First-principles data

Calculations on a free-standing 0.68 nm thick (110) film of Ir (Fm-3m) (5 atomic layers, with 9.5 N atoms/nm² adsorbed in an ordered layer on the top face, 300 K, current along [1-10]) with RPBE on rescaled r2SCAN geometries (remark: not checked against measurements; for the clean film: functionals differ widely on its moments) yield a G<sub>bal</sub>/G<sub>bal</sub>,clean along the same crystal direction of 0.758.
Calculations on a substrate-free layer, 1.1 nm thick, parallel to the (111) plane of cubic rhodium (Fm-3m, no. 225) (slab of 5 atomic layers, ordered F adlayer (8 atoms/nm²) on the top surface, 300 K, transport along [10-1]) with PBEsol on rescaled r2SCAN geometries (remark: not checked against measurements; for the clean film: functionals differ widely on its moments) yield a G<sub>bal</sub>/G<sub>bal</sub>,clean along the same crystal direction of 0.795.
Calculations on a substrate-free layer, 0.84 nm thick, parallel to the (001) plane of orthorhombic nickel monosilicide (Pnma, no. 62) (atomic layers: 12, termination: Si on Ni (both surfaces), as-cut outer layer spacing: 0.59 Å, adsorbate: Cl (ordered, top surface), coverage: 5.9 atoms/nm², temperature: 300 K, current direction: [010]) with PBEsol on rescaled r2SCAN geometries (remark: not checked against measurements; for the clean film: a slightly lower magnetic state may exist) yield a G<sub>bal</sub>/G<sub>bal</sub>,clean along the same crystal direction of 0.879.
With RPBE on rescaled r2SCAN geometries, we obtain for a substrate-free layer, 0.78 nm thick, parallel to the (001) plane of tetragonal molybdenum disilicide (I4/mmm, no. 139) (atomic layers: 6, termination: Si on Mo (both surfaces), as-cut outer layer spacing: 1.29 Å, adsorbate: O (ordered, top surface), coverage: 9.7 atoms/nm², temperature: 300 K, current direction: [110]) (remark: not checked against measurements; partly reconstructed from the ideal cut; for the clean film: very sensitive to the Fermi level) a G<sub>bal</sub>/G<sub>bal</sub>,clean along the same crystal direction of 0.776.